Ca6N2AsP [Pmn21] by HSE06+D3(BJ) => calculated energy gap 1.92 eV